DFT results

Formula  System  Functional  Remark  Result
TiN (100), bare  reaction MoO2(acac)2 → C10H13MoO6* + H* (by C-H scission, on the surface's metal atoms; MoO2(acac)2 = bis(acetylacetonato)dioxomolybdenum) at a full inhibitor layer of butanethiol (bound by BuSH → C4H9S* + ½ H2; 5.6 per nm²), 1.78 nm² supercell, gas pressure 10 Pa  transition-state theory on optB88-vdW//r2SCAN+rVV10  not checked against measurements; from a constrained structure, not a true saddle; its electronic state is in doubt; the reference layer relaxed to a lower form; with estimated vibrations  Arrhenius activation energy of the reaction from the adsorbed state (250 °C) 4.06 eV; log10 of the rate constant of the reaction from the adsorbed state in s⁻¹ (250 °C) -30.1
bare Ru(0001) surface  reaction Ru(tmm)(CO)3 → Ru(tmm)(CO)2* + CO* (Ru(tmm)(CO)3 = tricarbonyl(trimethylenemethane)ruthenium) at a full inhibitor layer of butyl(dimethylamino)dimethylsilane (bound by SiMe2(nBu)(NMe2) → SiC8H20N* + ½ H2; 1.9 per nm²), less one molecule per cell,, 1.57 nm² supercell, gas pressure 10 Pa  transition-state theory on rev-vdW-DF2//r2SCAN+rVV10  not checked against measurements; with estimated vibrations  Arrhenius activation energy of the reaction from the adsorbed state (250 °C) 0.18 eV; log10 of the rate constant of the reaction from the adsorbed state in s⁻¹ (250 °C) 11.4; log10 of the reverse rate constant in s⁻¹ (250 °C) 12.3; log10 of the forward rate per site in s⁻¹, ignoring the reverse reaction (250 °C) 4.2
a-SiO2 with a surface OH coverage of 4.1 per nm²  reaction [C10H22Si]H* + RuO4 → [C10H22Si]ORuO2(OH)* at a full inhibitor layer of (dimethylamino)dimethyl(octyl)silane (bound by SiMe2(nOct)(NMe2) + H* → SiC10H23* + C2H7N; 2.8 per nm²), 1.45 nm² supercell, gas pressure 10 Pa  transition-state theory on r2SCAN+rVV10  not checked against measurements; one patch of a glass that a learned potential made; the reference layer relaxed to a lower form; the slab has a lower form; with estimated vibrations  Arrhenius activation energy of the reaction from the adsorbed state (250 °C) 0.97 eV; log10 of the prefactor of the reaction from the adsorbed state in s⁻¹ (250 °C) 12.4; log10 of the rate constant of the reaction from the adsorbed state in s⁻¹ (250 °C) 3.0; log10 of the reverse rate constant in s⁻¹ (250 °C) -2.9; log10 of the reaction probability per collision (250 °C) -7.2
bare W(110) surface  reaction HfCl4 → HfCl3* + Cl* at a full inhibitor layer of butanoic acid (bound by nPrCOOH → C4H7O* + O* + ½ H2; 4.0 per nm²), 1.48 nm² supercell, gas pressure 10 Pa  transition-state theory on optB88-vdW//r2SCAN+rVV10  not checked against measurements; a lower path may exist; from a constrained structure, not a true saddle; the inhibitors move aside, over an unknown barrier; the top may be a constrained point on the way into the layer; with estimated vibrations  Arrhenius activation energy of the reaction from the adsorbed state (250 °C) 0.47 eV
a-HfO2 with a surface OH coverage of 6.7 per nm²  reaction O-H* + ZrCl4 → O-ZrCl3* + HCl at a full inhibitor layer of (dimethylamino)trimethylsilane (bound by SiMe3(NMe2) + H* → SiC3H9* + C2H7N; 2.5 per nm²), 1.19 nm² supercell, gas pressure 10 Pa  transition-state theory on optB88-vdW//r2SCAN+rVV10  not checked against measurements; one patch of a glass that a learned potential made; with estimated vibrations  Arrhenius activation energy of the reaction from the adsorbed state (250 °C) 0.82 eV; log10 of the rate constant of the reaction from the adsorbed state in s⁻¹ (250 °C) 5.2; log10 of the reverse rate constant in s⁻¹ (250 °C) 10.1; log10 of the reaction probability per collision (250 °C) -3.1
bare Cu(111) surface  reaction Ta(NtBu)(NMe2)3 → Ta(NtBu)(NMe2)2* + NMe2* (Ta(NtBu)(NMe2)3 = (tert-butylimido)tris(dimethylamido)tantalum) at a full inhibitor layer of butanethiol (bound by BuSH → C4H9S* + ½ H2; 6.1 per nm²), 1.48 nm² supercell, gas pressure 10 Pa  transition-state theory on rev-vdW-DF2//r2SCAN+rVV10  not checked against measurements; a higher saddle may lie on the way; a surface atom is drawn up, over an unknown barrier; from a constrained structure, not a true saddle; includes a rearrangement of the surface; with estimated vibrations  Arrhenius activation energy of the reaction from the adsorbed state (250 °C) 2.11 eV; log10 of the rate constant of the reaction from the adsorbed state in s⁻¹ (250 °C) -9.9; log10 of the forward rate per site in s⁻¹, ignoring the reverse reaction (250 °C) -21.6